{"formula": "Zn₃HgS₂Se₂", "sg": "Cm, monoclinic", "xc": "PET-OMat-S (machine-learned potential)", "lowest ω_opt(Γ) (< 0 if imaginary) [1/cm]": 26.65}
{"formula": "CoAlO₃", "sg": "R3̄, rhombohedral", "case": "at a pressure of 3 GPa", "xc": "PBEsol", "lowest ω_opt(Γ) (< 0 if imaginary) [1/cm]": 311.3}
{"formula": "SrO (strontium oxide)", "sg": "P4/nmm, tetragonal", "xc": "LDA", "lowest ω_opt(Γ) (< 0 if imaginary) [1/cm]": 134.6}
{"formula": "SrIn2TiO6", "sg": "R32", "xc": "BLYP", "lowest ω_opt(Γ) (< 0 if imaginary) [1/cm]": -293.5}
{"formula": "ZrSnSe₄", "sg": "P2/m, monoclinic", "xc": "PBE+D3(BJ)", "lowest ω_opt(Γ) (< 0 if imaginary) [1/cm]": 34.32}
{"formula": "MgCdZn2O4", "sg": "P3m1", "xc": "PBE", "lowest ω_opt(Γ) (< 0 if imaginary) [1/cm]": 47.48}
{"formula": "ordered Ga₀.₆Al₀.₄P", "sg": "R3m, rhombohedral", "case": "using the Ga₃Al₂As₅ cell parameters", "xc": "PBE", "lowest ω_opt(Γ) (< 0 if imaginary) [1/cm]": 57.60}
{"formula": "AlBN₂", "sg": "P3m1, trigonal", "case": "(0001) in-plane biaxial strain of -1.5%", "xc": "PBE", "lowest ω_opt(Γ) (< 0 if imaginary) [1/cm]": 155.9, "orientationally averaged electronic relative permittivity ε_r,∞": 4.820}
{"formula": "Co₂RuSi", "sg": "Fm3̄m, cubic", "case": "using the Co₂FeSi cell parameters", "xc": "MACE-MPA-0 (machine-learned potential)", "lowest ω_opt(Γ) (< 0 if imaginary) [1/cm]": 142.2}
{"formula": "Z-phase NbCrN", "case": "(001) in-plane biaxial strain of -0.5%", "xc": "r2SCAN", "lowest ω_opt(Γ) (< 0 if imaginary) [1/cm]": 143.2}
{"formula": "HgZnSeTe", "sg": "P3m1, trigonal", "xc": "PBE", "lowest ω_opt(Γ) (< 0 if imaginary) [1/cm]": 28.94}
{"formula": "Mn4ZnO8", "sg": "C2/m", "xc": "CHGNet 0.3.0 (machine-learned potential)", "lowest ω_opt(Γ) (< 0 if imaginary) [1/cm]": 38.38}
{"formula": "Cs2SnF6", "sg": "Fm-3m", "xc": "r2SCAN", "lowest ω_opt(Γ) (< 0 if imaginary) [1/cm]": 53.57, "orientationally averaged electronic relative permittivity ε_r,∞": 2.038, "isotropically averaged refractive index n(λ → ∞)": 1.427, "double refraction (n_e − n_o)": 0.000}
{"formula": "Sn3SiC4", "sg": "P-43m", "case": "-1.6% biaxial strain in the (001) plane", "xc": "LDA", "lowest ω_opt(Γ) (< 0 if imaginary) [1/cm]": 141.5, "orientationally averaged electronic relative permittivity ε_r,∞": 8.886, "isotropically averaged refractive index n(λ → ∞)": 2.981}
{"formula": "tetragonal BaTiO3", "sg": "P4mm", "xc": "MACE-MPA-0+D3(BJ) (machine-learned potential)", "lowest ω_opt(Γ) (< 0 if imaginary) [1/cm]": -141.2}
{"formula": "PbGa4", "sg": "P4/nbm", "xc": "MACE-MPA-0 (machine-learned potential)", "lowest ω_opt(Γ) (< 0 if imaginary) [1/cm]": 25.24}
{"formula": "ZrGeO₄ (zirconium germanate)", "sg": "Cmmm, orthorhombic", "xc": "PBEsol", "lowest ω_opt(Γ) (< 0 if imaginary) [1/cm]": 122.7, "orientationally averaged electronic relative permittivity ε_r,∞": 4.934}
{"formula": "LaYO₃ (lanthanum yttrium oxide)", "sg": "P3m1, trigonal", "case": "at a pressure of 2.5 GPa", "xc": "PBEsol", "lowest ω_opt(Γ) (< 0 if imaginary) [1/cm]": 123.5, "orientationally averaged electronic relative permittivity ε_r,∞": 4.728}
{"formula": "ordered Mg₀.₅Zn₀.₅O", "sg": "P3m1, trigonal", "case": "strained +4.5% in shear between [11̄00] and [112̄0]", "xc": "PBE+U", "lowest ω_opt(Γ) (< 0 if imaginary) [1/cm]": 133.0}
{"formula": "Al4AsP3", "sg": "P-43m", "xc": "PBEsol", "lowest ω_opt(Γ) (< 0 if imaginary) [1/cm]": 113.5, "double refraction (n_e − n_o)": 0.000}
{"formula": "double perovskite strontium magnesium tungstate", "sg": "I4/m, tetragonal", "case": "(001) in-plane biaxial strain of -3.6%", "xc": "PBE", "lowest ω_opt(Γ) (< 0 if imaginary) [1/cm]": 107.1, "orientationally averaged electronic relative permittivity ε_r,∞": 4.371, "isotropically averaged refractive index n(λ → ∞)": 2.091, "double refraction (n_e − n_o)": 0.025}
{"formula": "Pt₃Cu₅", "sg": "P2/m, monoclinic", "xc": "EAM (force field)", "lowest ω_opt(Γ) (< 0 if imaginary) [1/cm]": 48.87}
{"formula": "ScInN2", "sg": "R-3m", "case": "at 8 GPa", "xc": "PBE", "lowest ω_opt(Γ) (< 0 if imaginary) [1/cm]": 141.2, "orientationally averaged electronic relative permittivity ε_r,∞": 8.947, "isotropically averaged refractive index n(λ → ∞)": 2.991, "double refraction (n_e − n_o)": -0.082}
{"formula": "Ta₅AlC₆", "sg": "Pmmm, orthorhombic", "xc": "PET-MAD-S 1.6 (machine-learned potential)", "lowest ω_opt(Γ) (< 0 if imaginary) [1/cm]": 88.28}